Computed values

We ran PBE0-D3(BJ)//ωB97X-D3(BJ) on the InH(NH3)⁺ + H + 2e⁻ channel in electron ionization of gaseous InH2(NH3) (remark: not checked against measurements) and found that its 0 K thermochemical limit for the reaction is 8.46 eV.
When the gas-phase reaction MoOF4 + Si(OOH)(OSiH3)3 → Mo(OOSi(OSiH3)3)(OH)F4 (second reactant: a molecular model of a hydroperoxide; surface modeled: silica) is calculated with ωB97X-D3(BJ), the Hirshfeld partial charge on the Mo atom of the first reactant is 1.13 e, the length of the reacting H–O bond in the second reactant is 0.97 Å and the MBO of the reacting H–O bond in reactant 2 is 0.96.
We ran transition-state theory on r²SCAN+rVV10 on MoCl5 adsorbed on a full inhibitor layer of ethanol (bound by EtOH → C2H5O* + ½ H2; 6.7 per nm²), less one molecule per cell, on clean (110) facet of W (1.48 nm² cell) (remark: not checked against measurements; each molecule is taken to wait as the bound ion; it binds more strongly between the inhibitors; the adsorbed precursor is ionized, so this holds only at about one per cell; the reference layer relaxed to a lower form; with estimated vibrations) and found that its Arrhenius desorption activation energy of the intact molecule at 400 °C is 2.28 eV, its log10 A (s⁻¹), molecular desorption, 400 °C is 16.8, its log10 of the rate constant for non-dissociative desorption in s⁻¹ at 250 °C is -5.1, its log10 of the rate constant for non-dissociative desorption in s⁻¹ at 400 °C is -0.2 and its log10 of the rate constant for non-dissociative desorption in s⁻¹ at 550 °C is 2.9.
We ran r²SCAN+rVV10 on the reaction [C2H3O2]* + Hf(NEtMe)4 → NEtMe* + [C2H3O2]Hf(NEtMe)3 (Hf(NEtMe)4 = tetrakis(ethylmethylamido)hafnium) at a full inhibitor layer of acetic acid (bound by AcOH + OH* → C2H3O2* + H2O; 3.4 per nm²) on amorphous SiO2 with 4.1 OH per 100 Å² of surface (1.45 nm² cell) (remark: not checked against measurements; one patch of a glass that a learned potential made; the slab has a lower form) and found that its ΔEr for forming the adsorbed products from the non-interacting reactants is -1.58 eV and its ΔEr for non-interacting reactants going to non-interacting products is -0.64 eV.
We ran RPBE-D3//r²SCAN+rVV10 on Si(100)-(2×1) with one H on each dimer atom and adsorbed SO2 (coverage 0.85 per nm², reacted: 1 of its O on 1 Si, its S on 1 Si, inserted into a surface bond, and in the surface 1 Si-Si bond opened) (remark: not checked against measurements; other products may be lower) and found that its reactive chemisorption energy, gas-phase reference (negative = exothermic) is -0.62 eV.
We ran r²SCAN on r²SCAN+rVV10 geometries on one Ne atom in a-SiOCN (11 at.% H, Si40O40N18C10H14 supercell) (at one cell's bottleneck, in a ring of 9 Si, 1 C, 3 N and 5 O atoms, centred 2.07 Å from the nearest atom of the undisturbed glass, closest contact Ne to H 2.28 Å) (remark: not checked against measurements; the glass is a bond-switching model) and found that its overall permeation barrier along the optimal minimum-energy path (MEP) through the glass, referenced to the isolated gas species is 0.46 eV and its migration energy Em (deepest site to the peak of the lowest-barrier path across the glass) is 0.52 eV.
When the gas-phase ion-pair formation e⁻ + Rh(acac)(C2H4) → Rh(C2H4)⁺ + acac⁻ + e⁻ (acac: acetylacetonato) is calculated with r²SCAN-D4//ωB97X-D3(BJ) (remark: not checked against measurements), the 0 K thermochemical limit for the reaction is 8.09 eV.
When Zn single atom on free-standing 1H-phase MoS2 monolayer with one Re dopant occupying one Mo site (where it lands, in a periodic sheet of 81 atoms) is calculated with HSE06+rVV10 on r²SCAN+rVV10 geometries (remark: the spin state depends on the k-mesh), the HOMO energy relative to the vacuum level on the atom's side is -4.69 eV and the E_LUMO vs. vacuum level on the side with the atom is -4.27 eV.
We ran PBEsol + Boltzmann transport with a constant mean free path on CaCu5-type Cu5Sr (r2SCAN structure) (remark: the same calculation in r2SCAN missed its lab check; a component's sign depends on the scattering that is assumed) and found that its ordinary RH (B ∥ a, B → 0, 295 K) is -0.240 ×10⁻¹⁰ m³/C, its initial slope dρ_H/dB of the ordinary Hall resistivity at 295 K for B ∥ c (negative if electron-like) is -2.56 ×10⁻¹⁰ m³/C and its orientationally averaged weak-field ordinary Hall coefficient at 295 K is -1.01 ×10⁻¹⁰ m³/C.
We ran HSE06 hybrid DFT on wurtzite ZnO with La on 8.33% of the cation sites and compensating vacancies on 4.17% of the cation sites (stress-free, one quasi-random Zn42La4O48 cell) (remark: not checked against measurements) and found that its ε⊥(0) relative to c at fixed strain is 11.46 and its clamped static relative permittivity along the c axis is 10.47.
We ran RPBE on r²SCAN geometries on Fe on Ta's site at the stacking fault on (0001) in TaSi2 in P6222 (with a shift of 1/6[2-1-10]) (remark: not checked against measurements; this method finds another magnetic state) and found that its E_seg at the site nearest the fault plane, negative for binding is 0.385 eV and its minimum segregation energy among sites near the fault, negative if attractive is -0.116 eV.
We ran ωB97M-V//r²SCAN+rVV10 on the reaction O-H* + Mo(NtBu)2(NMe2)2 → O-Mo(NtBu)2(NMe2)* + HNMe2 (Mo(NtBu)2(NMe2)2 = bis(tert-butylimido)bis(dimethylamido)molybdenum) at a full inhibitor layer of butylphosphonic acid (bound by BuPO3H2 + OH* → PC4H10O3* + H2O; 5.4 per nm²) on amorphous Al2O3 with 7.2 OH per nm² (1.11 nm² cell) (remark: not checked against measurements; from a constrained structure, not a true saddle; one patch of a glass that a learned potential made; the reference layer relaxed to a lower form; the slab has a lower form) and found that its ETS relative to the separated reactants is 16.75 eV and its ΔETS = ETS(with inhibitor) − ETS(without inhibitor), best site on each surface is 17.99 eV.
When interstitial B (B_i) diffusion in CuAu-I ordered In0.5Ga0.5As in P-4m2 (an ordered alloy, path: the lowest for long-range travel within one plane, charge +1) is calculated with GGA-PBEsol (remark: not checked against measurements), the lowest principal value of the elastic dipole difference, saddle point minus orientation-averaged ground state (positive = expansive) is -5.3 eV, the intermediate principal component of the activation elastic dipole, saddle point minus orientation-averaged ground state (positive if it expands the crystal) is -0.7 eV and the max. principal value of the migration dipole tensor, transition state minus orientational average of the ground state (> 0 for expansion) is 6.3 eV.
When the reaction RuOF* → RuO* + F* on Ru(0001) precovered with 13.8 Zn per nm² (1.02 nm² cell) is calculated with harmonic transition-state theory on optB88-vdW//rev-vdW-DF2 (remark: the same calculation in rev-vdW-DF2 missed its lab check on clean surfaces' barriers), the lg(k_fwd/s⁻¹) at 200 °C is 11.2, the lg(k_fwd/s⁻¹) at 300 °C is 11.5 and the lg(k_fwd/s⁻¹) at 400 °C is 11.7.
When the second activated complex formed as H3PO4 breaks the Si–N bond of Si(OH)3–NH2 (a cluster mimicking silicon nitride) in aqueous medium (2 further explicit waters, etchant at 1 mol/L, associative path; at this point: Si-N breaks) is calculated with B3LYP-D4/C-PCM, the length of the Si–N bond to the leaving group is 2.568 Å and the unsigned wavenumber of the imaginary mode is 118 1/cm.
We ran GGA-PBEsol on anatase-type TiO2 with Ti-site co-doping by 1 Zn and 1 W per 8 formula units (lowest arrangement found, stress-free) (remark: the same calculation in r2SCAN+rVV10 missed its lab check; these methods wrongly put other TiO2 phases below rutile) and found that its E − E_rutile is -55.1 meV per formula unit.
We ran PBEsol + non-self-consistent spin-orbit coupling on rescaled r²SCAN geometries on a free-standing 0.41 nm thick (110) film of Ir in Fm-3m (3 atomic layers, 300 K, current along [001]) (remark: not checked against measurements) and found that its width-normalised ballistic conductance for a chemical potential shift of -0.2 eV is 5.12 G₀/nm, its width-normalised ballistic conductance for a chemical potential shift of -0.1 eV is 5.65 G₀/nm, its width-normalised ballistic conductance for a chemical potential shift of +0.1 eV is 6.87 G₀/nm and its width-normalised ballistic conductance for a chemical potential shift of +0.2 eV is 7.19 G₀/nm.
When the gas-phase reaction GeF2Cl2 → GeFCl2 + F is calculated with a collision-limit estimate on ωB97M(2)//PBE0-D3(BJ) (remark: not checked against measurements), the log10 of the upper-bound first-order rate constant (s⁻¹) in the high-pressure limit at 200 °C is -38.4, the log10 of the upper-bound first-order rate constant (s⁻¹) in the high-pressure limit at 300 °C is -28.6 and the log10 of the upper-bound first-order rate constant (s⁻¹) in the high-pressure limit at 400 °C is -21.7.
We ran transition-state theory on rev-vdW-DF2//r²SCAN+rVV10 on the reaction Si2H6(g) → Si2H5* + H* (dissociative adsorption; Si2H5 goes to the Ge atom and H to the Sn atom) at the two atoms of one dimer (bare Ge and bare Sn) on H/Ge(001)-(2×1), H-covered everywhere but the reaction site (2.56 nm² cell) (remark: r2SCAN+rVV10 missed its lab check on barriers; a lower path may exist) and found that its lg(r/s⁻¹) per free surface site, gas → TS, 1 Torr, 300 °C is -1.8, its lg(r/s⁻¹) per free surface site, gas → TS, 1 Torr, 400 °C is -1.2, its lg(r/s⁻¹) per free surface site, gas → TS, 1 Torr, 500 °C is -0.8, its base-10 logarithm of the rate constant (s⁻¹) at 300 °C, with the adsorbed state as the initial state is 5.8, its base-10 logarithm of the rate constant (s⁻¹) at 400 °C, with the adsorbed state as the initial state is 6.8 and its base-10 logarithm of the rate constant (s⁻¹) at 500 °C, with the adsorbed state as the initial state is 7.5.
We ran r²SCAN+rVV10 on the reaction Co(hfac)2* → Co vacancy + Co(hfac)2(g) at a top Co atom (originally bonded to 5 Cl) on (10-14) facet of CoCl2 (1.49 nm² cell) (remark: not checked against measurements; another spin state is close in energy; crowded by its periodic images) and found that its etch product desorption energy is 1.63 eV.
When Mg at the Σ13 (320)[001] symmetric tilt grain boundary in fcc Cu (1.45 solute atoms per nm²) is calculated with r2SCAN meta-GGA (remark: this method missed its lab check), the solute segregation energy from its most stable site in bulk Cu to the most favourable segregation site (negative for exothermic segregation) is -0.72 eV.
When SiI3 adsorbed on the Co/Si termination of CoSi2(110) is calculated with rev-vdW-DF2 (remark: this method missed its lab check; some starts fell apart, so it may be short-lived), the E_form (ref. HI(g), SiH4(g), H2(g)) is -3.92 eV.
When substitutional Ta on the Nb site at the 180° (11-20) domain wall of LiNbO3 (R3c) (the Y wall, charge 0, defect at (0.5, 0.5, 0.5) of the non-polar parent's rhombohedral cell, one defect per 82 Å² of wall) is calculated with PBEsol on r²SCAN+rVV10 geometries (remark: not checked against measurements), the defect–wall interaction energy, with attraction counted as positive is 0.036 eV and the absolute energy difference between the two domains is 0.001 eV.
When an Os substitutional (OsGe) in diamond-cubic Ge in Fd-3m (at the measured lattice, charge 0, atom: Ge with 1 Os at 2.38 Å and 3 Ge at 2.47 Å, 2.4 Å from the defect) is calculated with r²SCAN ΔSCF (remark: such values missed their lab check; one k-point can split like atoms by about 0.3 eV), the ΔEB(Ge 2p) relative to the perfect crystal is -0.32 eV, the initial-state Ge 2p binding-energy shift with respect to the pristine crystal is -0.29 eV and the final-state contribution to the Ge 2p core-level shift relative to the perfect crystal is -0.03 eV.
When an In atom (bonded to 5 O at 2.06 to 2.24 Å) in amorphous In-Ga-Zn oxide (In:Ga:Zn = 4:2:3) (defect-free, quenched sample 2) is calculated with HSE06 on r²SCAN geometries (remark: such values missed their lab check, which had only other elements; a learned potential made the glass), the ¹¹⁵In NMR quadrupolar coupling parameter C_Q is 253 MHz.
We ran r2SCAN meta-GGA on interstitial Cu at the Ga core of the 90° Shockley partial in GaAs in F-43m (Burgers vector 1/6⟨112⟩, line along ⟨110⟩, glide plane (111), core structure: glide set, with the double-period reconstruction, one defect per 16.0 Å of line) (remark: this method missed its lab check in Si; includes the potential of a charged line, which depends on the cell) and found that its defect–dislocation interaction energy, attraction counted as positive, Fermi energy 0.21 eV above the valence band edge is 0.98 eV and its defect–dislocation interaction energy, attraction counted as positive, Fermi energy 0.82 eV above the valence band edge is 0.98 eV.
We ran PBE0-D3(BJ)//ωB97X-D3(BJ) on the gas-phase dissociative ionization e⁻ + Ni(CO)3(NMe3) → Ni(CO)2(NMe3) + CO⁺ + 2 e⁻ (remark: not checked against measurements) and found that its 0 K thermochemical limit for the reaction is 15.13 eV.
We ran PBE0-D3(BJ)/SMD//B3LYP-D4 on H3O⁺-assisted cleavage of the Si–Ge bond by HF in water for the SiH2(GeH3)-GeH3 cluster model of SiGe (3 further explicit waters, etchant at 1 mol/L, its parts already together, direct path with no adduct) (remark: this method missed its lab check; ωB97M-V's barriers for Ge and SiGe are far above those from measured etch rates) and found that its Gibbs free energy barrier at 25 °C (largest rise from the reactants or any preceding minimum) is 129.3 kJ/mol and its log₁₀(k_TST/s⁻¹) per bond (25 °C, [preassociated etchant] = 1 M) is -9.9.
We ran scalar-relativistic ωB97M-V on a free pair of neutral vanadium and mercury atoms (lowest electronic state found, relative to the separate atoms) (remark: not checked against measurements) and found that its V(r = 2.2 Å) is 1.351 eV, its V(r = 2.4 Å) is 0.417 eV and its V(r = 2.6 Å) is 0.043 eV.
When HfCl4 adsorbed on a full inhibitor layer of butanal (bound by butanal + H* → C4H9O*; 3.0 per nm²), less one molecule per cell, on hydroxylated m-ZrO2(-111), bridging OH coverage 4.5 nm⁻² (1.33 nm² cell, gas at 10 Pa) is calculated with transition-state theory on ωB97M-V//r²SCAN+rVV10 (remark: not checked against measurements; with estimated vibrations), the log10 of the equilibrium fractional coverage of the molecular (non-dissociated) precursor state at 250 °C, ignoring its reactions is 0.0.
We ran a mean-field microkinetic model on RPBE//rev-vdW-DF2 (worse than guessing on published processes) on thermally driven atomic layer deposition of RhSi on RhSi(011) (MnP prototype, b < a < c, Si termination) with the Rh(CH2CHCH2)3 half-cycle followed by the Si2H6 half-cycle (doses: 10 Pa for 2 s then 100 Pa for 10 s, with 5 s purges) (remark: this model missed its lab check; growth from the precursor alone may be false; the precursor already loosens a ligand as it lands; the model has no sink for the precursor's carbon, so any that stays limits growth; unlimited, CVD-like growth from an endless supply of gas, with solid C favoured) and found that its net Rh GPC at 400 °C is 0.54 atoms/nm² and its net Si GPC at 400 °C is 0.71 atoms/nm².
When the appearance of F⁺ from gaseous CFClBrI under electron impact (co-products: CClBrI + 2 e⁻) is calculated with r²SCAN-D4//ωB97X-D3(BJ), the 0 K thermochemical limit for the reaction is 21.79 eV.